DFT results

12R-Ba4ZrRu3O12 was studied in r²SCAN, where its lattice constant a equals 5.813 Å, its lattice constant c equals 28.79 Å, its density equals 6.715 g/cm³, its mean distance to the nearest neighbour equals 2.171 Å and its mean distance from Ru to its 6 nearest neighbours equals 1.999 Å.
A platinum dopant on a nickel site (Pt_{Ni}) (site 3 of 4) in tetragonal PdNi7 (space group #123) (doped with 14.3% platinum) was studied in GGA-PBEsol, where its lattice constant a equals 2.599 Å, its lattice constant c equals 13.77 Å, its mean distance from the doped site to its 12 nearest neighbours equals 2.606 Å and its change in volume per atom equals 5.948 %.
Within r²SCAN, hexagonal burnt lime (space group #194) is found to have a lattice constant a of 3.981 Å and a lattice constant c of 4.770 Å.
Within HSE06, monoclinic Mg3Hg2STe4 (space group #8) is found to have a lattice constant a of 7.772 Å, a lattice constant b of 4.510 Å, a lattice constant c of 18.52 Å, a density of 5.251 g/cm³, a mean distance to the nearest neighbour of 2.724 Å and a mean distance from S to its 4 nearest neighbours of 2.627 Å.